{"compound": "UScS3", "space_group": "#63", "system": "at 600 K", "method": "r2SCAN meta-GGA", "intragrain lattice thermal conductivity along a for a grain size of 100 nm [W/m-K]": 2.4, "lattice contribution to the thermal conductivity along b within one grain of size 100 nm [W/m-K]": 0.84, "single-grain lattice thermal conductivity κ_l (c axis, 100 nm grain) [W/m-K]": 1.7}